First-principles data

At the HSE06 on r²SCAN geometries level, an O atom (bonded to 2 In, 1 Ga and 1 Zn; 2.81 Å from the defect) at interstitial H (charge -1; as H on metal; nearest metals Zn at 1.6 Å, Zn at 1.9 Å, In at 2.5 Å, Zn at 2.7 Å and In at 2.8 Å) in a-InGaZnO4 model prepared by cooling at 3 K/ps (remark: such values missed their lab check; a learned potential made the glass; usually not the lowest form at this charge; includes a lasting rearrangement of the glass; the sign means little, as η is near 1) shows an oxygen-17 quadrupolar coupling C_Q of 1.68 MHz.
At the ωB97M-V//ωB97X-D3(BJ) level, the gas-phase dissociative electron attachment e⁻ + ZnCl(OtBu) → Zn(OtBu)⁻ + Cl (remark: not checked against measurements) shows a minimum energy thermochemically required for the reaction at 0 K of 2.81 eV.
At the PBE0-D3(BJ) level, the gas-phase reaction VO(NEtMe)3 → VO(NEtMe)2 + NEtMe (remark: not checked against measurements) shows a bond dissociation energy at 298 K (as an enthalpy) of 268.2 kJ/mol and a reaction entropy at a temperature of 298 K and a pressure of 1 bar of 218 J/(mol K).
At the ωB97M-V//PBE0-D3(BJ) in PySCF level, the gas-phase reaction MoO2 → MoO + O (remark: not checked against measurements) shows a bond dissociation energy at 298 K (as an enthalpy) of 613.8 kJ/mol.